DFT-PBEsol predicts that monoclinic palladium nickel platinum germanide (Pd2NiPtGe4) (space group Pm, no. 6) ((1,1) superlattice) has a mean distance from Ni to its 6 nearest neighbours of 2.469 Å and a mean distance from Pt to its 6 nearest neighbours of 2.534 Å.